DFT results

tetragonal CuFr2F6 (space group I4/mmm, No. 139) by r²SCAN => basal-plane hole effective mass 28 m₀
rhombohedral YLi2RbCl6 (space group R-3, No. 148) by r²SCAN+rVV10 => basal-plane hole effective mass 2.7 m₀
needle-like SrHfSe3 (space group Pnma) by r²SCAN+rVV10 => m_h* along b 0.39 m₀, m*_h,∥c 0.53 m₀, effective mass of holes in the a direction 0.59 m₀
monoclinic LaTaP2O12S (space group Cc, No. 9) by r²SCAN => hole effective mass at 2° from the c axis 1.9 m₀, hole effective mass at 2° from the normal to the bc plane 21 m₀, m_h* along b 34 m₀
triclinic C8H13NO3 (space group P-1, No. 2) by r²SCAN+rVV10 => hole effective mass at 9° from the c axis 3.3 m₀, hole effective mass at 11° from the normal to the bc plane 8.7 m₀, effective mass of holes at 3° to the ac-plane normal 35 m₀
monoclinic SrP3 (space group C2/m, No. 12) by r²SCAN => m_h* along b 0.25 m₀, hole effective mass at 11° from the normal to the ab plane 1.4 m₀, effective hole mass along a direction 11° from the a axis 11 m₀
monoclinic UPb3Tl2S6 (space group C2/m, No. 12) by r²SCAN+rVV10 => hole effective mass at 18° from the normal to the ab plane 15 m₀, m_h* along b 17 m₀
orthorhombic ZrF4 (space group Ccce, No. 68) by r²SCAN+rVV10 => effective mass of holes in the a direction 4.9 m₀, m*_h,∥c 5.6 m₀, m_h* along b 36 m₀
monoclinic SnTlLiF4 (space group P21/m, No. 11) by r²SCAN => m_h* along b 0.74 m₀, m*_h,∥c 2.4 m₀, hole effective mass perpendicular to the bc plane 9.4 m₀
tetragonal Mo3Lu2O12 (space group P-421m, No. 113) by r²SCAN => basal-plane hole effective mass 36 m₀
monoclinic AuAgCl2 (space group C2/m, No. 12) by r²SCAN+rVV10 => m_h* along b 0.70 m₀, hole effective mass at 11° from the c axis 1.7 m₀, hole effective mass at 11° from the normal to the bc plane 2.5 m₀
AuAsSe (space group P21/c) by r²SCAN+rVV10 => effective mass of holes at an angle of 3° to [10−1] 0.31 m₀, m_h* along b 0.64 m₀, effective mass of holes at an angle of 3° to [101] 1.2 m₀
monoclinic CrHCl4 (space group C2/c, No. 15) by r²SCAN+U+rVV10 => m*_h,∥c 2.9 m₀, hole effective mass perpendicular to the bc plane 34 m₀
Li2Ni3(P2O7)2 (space group P21/c) by r²SCAN+U => hole effective mass at 12° from the c axis 15 m₀, m_h* along b 17 m₀, hole effective mass at 12° from the normal to the bc plane 42 m₀
rhombohedral SrBaS2 (space group R-3m, No. 166) by r²SCAN+rVV10 => basal-plane hole effective mass 0.93 m₀, m*_h,∥c 1.0 m₀
triclinic MgMn5TiP6O24 (space group P1, No. 1) by r²SCAN+U => hole effective mass at 10° from the b axis 6.8 m₀, effective mass of holes at an angle of 15° to [1−11] 18 m₀, hole effective mass at 16° from the normal to the bc plane 48 m₀
tetragonal ZrCrF6 (space group I4/mmm, No. 139) by r²SCAN+U => basal-plane hole effective mass 15 m₀, m*_h,∥c 1.1 m₀
orthorhombic BiO4I (space group Pca21, No. 29) by r²SCAN+rVV10 => effective mass of holes in the a direction 2.4 m₀, m*_h,∥c 3.8 m₀, m_h* along b 24 m₀
Bi4PdO7 (space group C2/m) by r²SCAN => m_h* along b 1.1 m₀, hole effective mass at 10° from the c axis 3.1 m₀, hole effective mass at 10° from the normal to the bc plane 7.5 m₀
rhombohedral Li3CmSe3 (space group R-3, No. 148) by r²SCAN => basal-plane hole effective mass 2.2 m₀, m*_h,∥c 0.50 m₀
rhombohedral Au3K3As2 (space group R-3m, No. 166) by r²SCAN+rVV10 => basal-plane hole effective mass 0.44 m₀, m*_h,∥c 2.5 m₀
triclinic Fe2Ni2Li3O8 (space group P-1, No. 2) by r²SCAN+U => effective mass of holes at an angle of 12° to [111] 0.94 m₀, effective mass of holes at an angle of 17° to [1−1−1] 1.4 m₀, effective mass of holes at an angle of 14° to [01−1] 5.6 m₀
Pb2NiPaS5 (space group Cmc21) by r²SCAN => effective mass of holes in the a direction 3.9 m₀, m*_h,∥c 7.2 m₀, m_h* along b 14 m₀
orthorhombic La2SrH8 (space group Immm, No. 71) by r²SCAN => effective mass of holes in the a direction 0.27 m₀, m_h* along b 0.63 m₀, m*_h,∥c 0.97 m₀
KAgZrSeS2 (space group P21/m) by r²SCAN => m_h* along b 0.35 m₀, effective mass of holes at an angle of 2° to [101] 1.2 m₀, effective mass of holes at an angle of 7° to [10−1] 13 m₀
Ca3BCNCl2 (space group Pnma) by r²SCAN => m_h* along b 1.0 m₀, m*_h,∥c 3.9 m₀, effective mass of holes in the a direction 12 m₀
monoclinic LiLaC2O6 (space group C2/c, No. 15) by r²SCAN => effective mass of holes in the a direction 4.5 m₀, m_h* along b 6.8 m₀, hole effective mass m_h* normal to the (001) plane 18 m₀
triclinic C16H28CoN2O8 (space group P-1, No. 2) by r²SCAN+rVV10 => hole effective mass at 10° from the c axis 9.7 m₀, hole effective mass at 9° from the normal to the bc plane 20 m₀
triclinic C14H10N4O4 (space group P-1, No. 2) by r²SCAN+rVV10 => m_h* along b 12 m₀
K2Rh2SnO6 (space group C2/m) by r²SCAN => effective hole mass along a direction 3° from the a axis 8.1 m₀, m_h* along b 9.0 m₀
Pb(SCN)Cl (space group Pnma) by r²SCAN => m*_h,∥c 0.97 m₀, effective mass of holes in the a direction 2.3 m₀, m_h* along b 2.8 m₀
LiCa2BiSe4 (space group P2/m) by r²SCAN+rVV10 => m_h* along b 0.65 m₀, effective mass of holes at an angle of 6° to [101] 0.79 m₀, effective mass of holes at an angle of 6° to [10−1] 1.8 m₀